DFT results

Formula; System; Method; Remark; Result
gaseous ZrCp(OH)3⁻; doublet, anion of: (cyclopentadienyl)trihydroxozirconium; ωB97X-D3(BJ); the ion is at best metastable; "shortest Zr-C distance (center to ligand) 2.518 Å; longest Zr-C distance (center to ligand) 2.602 Å; shortest Zr-O distance (center to ligand) 2.061 Å; longest Zr-O distance (center to ligand) 2.095 Å; smallest Cp-Zr-O angle 103 degrees; largest Cp-Zr-O angle 161 degrees"
gaseous ZrCp(NH2)3⁻; doublet, anion of: triamido(cyclopentadienyl)zirconium; ωB97X-D3(BJ); "more diffuse functions might bind the anion more; the ion is at best metastable"; "shortest Zr-C distance (center to ligand) 2.489 Å; longest Zr-C distance (center to ligand) 2.620 Å; shortest Zr-N distance (center to ligand) 2.135 Å; longest Zr-N distance (center to ligand) 2.142 Å; smallest Cp-Zr-N angle 108 degrees; largest Cp-Zr-N angle 125 degrees"
gaseous ZrCpCl; name: chloro(cyclopentadienyl)zirconium; ωB97X-D3(BJ); -; "shortest Zr-C distance (center to ligand) 2.426 Å; longest Zr-C distance (center to ligand) 2.517 Å; Zr-Cl distance 2.388 Å; Cl-Zr-Cp angle 176 degrees"
gaseous Zr(MeCp)2⁺; doublet, cation of: bis(methylcyclopentadienyl)zirconium; ωB97X-D3(BJ); -; "shortest Zr-C distance (center to ligand) 2.394 Å; longest Zr-C distance (center to ligand) 2.484 Å; MeCp-Zr-MeCp angle 139 degrees"
gaseous ZrCpF2⁺; singlet, cation of: (cyclopentadienyl)difluorozirconium; ωB97X-D3(BJ); -; "shortest Zr-C distance (center to ligand) 2.426 Å; longest Zr-C distance (center to ligand) 2.470 Å; Zr-F distance (center to ligand) 1.879 Å; Cp-Zr-F angle 119 degrees; F-Zr-F angle 116 degrees"
gaseous ZrCpCl3⁺; doublet, cation of: trichloro(cyclopentadienyl)zirconium; ωB97X-D3(BJ); -; "shortest Zr-C distance (center to ligand) 2.572 Å; longest Zr-C distance (center to ligand) 2.645 Å; shortest Zr-Cl distance (center to ligand) 2.294 Å; longest Zr-Cl distance (center to ligand) 2.299 Å; smallest Cl-Zr-Cl angle 107 degrees; largest Cl-Zr-Cl angle 112 degrees"
gaseous ZrCp(NMe2)3; -; PBE0-D3(BJ); -; "shortest Zr-C distance (centre to ligand) 2.529 Å; longest Zr-C distance (centre to ligand) 2.578 Å; shortest Zr-N distance (centre to ligand) 2.054 Å; longest Zr-N distance (centre to ligand) 2.066 Å; intrinsic atomic orbital charge on the central Zr 1.36 e; Bader charge on the central Zr 2.33 e"
gaseous ZrCp2; name: bis(cyclopentadienyl)zirconium; ωB97X-D3(BJ); -; "shortest Zr-C distance (center to ligand) 2.434 Å; longest Zr-C distance (center to ligand) 2.488 Å; Cp-Zr-Cp angle 149 degrees"
gaseous Zr(MeCp)2Me(OMe)⁺; doublet, cation of: methoxo(methyl)bis(methylcyclopentadienyl)zirconium; ωB97X-D3(BJ); -; "shortest Zr-C distance (center to ligand) 2.448 Å; longest Zr-C distance (center to ligand) 2.681 Å; Zr-O distance 1.913 Å; C-Zr-MeCp angle 105 degrees; C-Zr-O angle 85 degrees; MeCp-Zr-MeCp angle 131 degrees"
gaseous ZrCp2I2; -; PBE0-D3(BJ); -; "shortest Zr-C distance (centre to ligand) 2.477 Å; longest Zr-C distance (centre to ligand) 2.530 Å; Zr-I distance (centre to ligand) 2.815 Å; intrinsic atomic orbital charge on the central Zr 1.06 e; Bader charge on the central Zr 2.01 e"
gaseous ZrCpMe2; name: (cyclopentadienyl)dimethylzirconium; ωB97X-D3(BJ); -; "shortest Zr-C distance (center to ligand) 2.247 Å; longest Zr-C distance (center to ligand) 2.529 Å; C-Zr-C angle 117 degrees; C-Zr-Cp angle 119 degrees"
gaseous ZrCp2Cl2; -; PBE0-D3(BJ); -; "shortest Zr-C distance (centre to ligand) 2.494 Å; longest Zr-C distance (centre to ligand) 2.534 Å; Zr-Cl distance (centre to ligand) 2.417 Å; intrinsic atomic orbital charge on the central Zr 1.25 e; Bader charge on the central Zr 2.18 e"